DFT results

With the study of a defect (r2SCAN+rVV10, against HSE06's band edges), we obtain for interstitial H in Zn3BeTe4 [Pmn21] a defect's formation energy in mid-gap, under the growth that favours it of 1.23 eV.
Calculations on substitutional magnesium on the lithium site (Mg_{Li}) in lithium aluminum oxide [I-42d] with the study of a defect in HSE06 (with r2SCAN's lattice and size correction) yield a dopant donor level below the conduction-band bottom, by HSE06 of 0.13 eV.
Calculations on Hf2NaN3 [Fddd] with HSE06 yield a calculated least direct gap of 1.76 eV and a calculated band gap with spin-orbit coupling of 1.62 eV.
Calculations on SnFe3Ge [R-3m] with r2SCAN yield a calculated band gap of 0.00 eV.
Calculations on Fe6AlSi [Fm-3m] with r2SCAN yield a density of 6.84 g/cm³, an energy above competing phases of 15 meV/atom, a cohesive energy of 4.72 eV/atom and a states at Fermi level of 0.41 per eV per atom.
With r2SCAN, we obtain for the (2-1-11) MoTa6N7 surface [P3_1] a surface energy of 3.04 J/m².
With r2SCAN+rVV10, we obtain for Bi2Sr4Te [I-42d] a shear modulus of 21 GPa and a Young's modulus of 53 GPa.
With r2SCAN, we obtain for HfCu2SrO4 [P2/c] a volume of 15.4 Å³ per atom.
With HSE06+D3, we obtain for InNHF [Pca2_1] a calculated least direct gap of 2.28 eV and a density of 5.56 g/cm³.
Calculations on GaTeO4H [P2_1/m] with vdW-DF-cx yield a volume of 11.5 Å³ per atom.
With r2SCAN, we obtain for Os3CaNa4O12 [P3] a shear modulus of 38 GPa and a Young's modulus of 96 GPa.
With r2SCAN, we obtain for the (11-1) ZnTlB5O10 surface [P2_1/c] an ionization potential of 6.38 eV.
Calculations on PaNdO4 [P4/mmm] with HSE06 (remark: 4f levels left out) yield a calculated band gap of 3.82 eV.
With r2SCAN+U, we obtain for WLuO5 [C2/c] (remark: the magnetic order is undecided) a largest atomic moment of 0.83 μB, a magnetisation of 0.09 T and a lead of parallel spins over the best other order of 0.0 meV per magnetic atom.
Calculations on TiHf2MgN4 [P4/mmm] (element: N) with r2SCAN, initial state alone yield a mean initial-state estimate of the N 1s binding energy of 396.72 eV and a range of the initial-state estimates of N 1s over the sites of 0.78 eV.
With RPA, on RPBE's structures, we obtain for the (110) surface of Ni2ZnGe3 [C2221] an adsorption energy of CO in the RPA of -1.23 eV.